compound & space group & system & lab value & theory & remark & result \\
\hline
zirconium indium carbide (Zr$_3$InC) & No. 221 & - & - & r²SCAN & - & computed band-gap energy 0.00 eV \\
sodium indium iodide (NaIn$_2$I$_3$) & No. 71 & - & - & r²SCAN & - & a-axis lattice constant 4.722 angstrom; lattice parameter b 6.851 angstrom; c 14.76 angstrom; density 4.406 g/cm³; ⟨d$_{NN}$⟩ 3.328 angstrom \\
intermetallic HfCo$_4$Pt & No. 216 & - & - & HSE06 & - & net magnetization 1.11 μB per atom \\
MgCd3S2Se2 & R-3m & - & - & MACE-MPA-0 (machine-learned potential) & - & heat of formation -0.70 eV per atom \\
lead metaantimonate (PbSb$_2$O$_6$) & No. 12 & - & - & HSE06 & - & computed lowest direct bandgap 3.788 eV; directionally averaged hole effective mass (harmonic mean) 1.192 m_e; shear modulus (VRH average) 45.60 GPa; E$_{Hill}$ 117.4 GPa; ν$_H$ 0.288; polycrystalline longitudinal elastic wave velocity v$_l$ 4.811 km/s \\
strontium calcium magnesium oxide (SrCa$_2$MgO$_4$) & No. 65 & - & - & LDA & doubtful: it includes the strain energy of another functional's geometry & heat of formation -3.16 eV per atom \\
Sc$_2$PBi & No. 194 & at p = 1 GPa & - & HISS & - & cell volume per atom 22.3 Å3/atom \\
calcium zinc telluride (CaZnTe$_2$) & No. 162 & - & - & r²SCAN & - & cell volume per atom 28.5 Å3/atom \\
Mg$_2$GeSe$_4$ & No. 227 & at p = 1.5 GPa & Mg2GeSe4 (orthorhombic, Pnma) at ambient pressure: band gap 2.02 eV (single crystal) & HSE06 & - & computed lowest direct bandgap 0.239 eV \\
intermetallic MgScAg$_2$ & No. 225 & - & - & HSEsol & - & cell volume per atom 18.6 Å3/atom \\
yttrium carbide (Y$_4$C$_3$) & No. 220 & - & - & HISS & - & cell volume per atom 17.2 Å3/atom \\
Sc3HfZr2Ir6 & C2/m & - & - & GGA-PBEsol & - & heat of formation -0.91 eV per atom \\